1. SnGeSb₂Te₅ [Cm, monoclinic], (010) surface plane, 12.2 Å thick film: DFT-PBEsol CBM depth below vacuum 4.04 eV
2. cubic AlSb, (110) surface plane, 6.6 Å thick film: PW91 CBM depth below vacuum 4.68 eV; vs lab value: electron affinity 3.65 eV (single crystal, (110) face, photoelectric threshold minus gap)
3. chalcopyrite SnMgP₂, neutral V_Mg, 32-atom supercell: DFT-r2SCAN total spin moment ms of the cell 1.921 μB, largest on-site spin moment 0.200 μB
4. Ti₂ZrHfN₄O₂ [P1, triclinic]: SevenNet-l3i5 (machine-learned potential) K0 201 GPa
5. ordered Ge₁.₅Si₁.₅N₄ [Pm, monoclinic], neutral V_Si (site 1 of 3), 28-atom cell, μi = μi(pure element): DFT-PBEsol formation enthalpy 11.67 eV
6. PbSb2O6-type SrSb₂O₆ [P3̄1m, trigonal], neutral Sbᵢ, 27-atom cell, μi = μi(pure element): DFT-r2SCAN (remark: doubtful: it includes the strain energy of another functional's geometry) formation enthalpy 3.90 eV
7. In3Al2As4Sb [Cm], Si substituting for Al (next to 4 As), 1 in 6: DFT-PBE length of lattice vector a 7.487 angstrom, b lattice parameter 4.313 angstrom, unit-cell edge length c 17.79 angstrom, ⟨d⟩ from the doped site to its 4 NNs 2.538 angstrom, relative change in volume per atom 0.250 %
8. In2PAs [P3m1]: GFN1-xTB (tight binding) average volume per atom 27.2 Å3/atom
9. MgZnSi2As4 [I-4], Ga substituting for Si (site 1 of 2), 25% Ga: DFT-r2SCAN length of lattice vector a 5.726 angstrom, unit-cell edge length c 11.10 angstrom, ⟨d⟩ from the doped site to its 4 NNs 2.436 angstrom, relative change in volume per atom 1.314 %
10. YB₁₂ [Fm3̄m, cubic], (001) surface plane, 7.5 Å thick film: DFT (LDA) (remark: doubtful: it includes the strain energy of another functional's geometry) surface formation energy 3.99 J m⁻²
11. WTaS₂Se₂ [P6̄m2, hexagonal]: DFT (LDA) near-Fermi-level density of states (DOS, window half-width ≈ 0.4 eV) 0.365 states/eV per atom
12. Ag₂LiBr₃ [Cmmm, orthorhombic], (010) surface plane, 8.4 Å thick film: DFT-PBEsol mean distance to the closest neighbouring atom 2.755 angstrom, distance between the top and bottom atomic planes of the slab 5.768 angstrom, shortest interatomic distance d_min 2.608 angstrom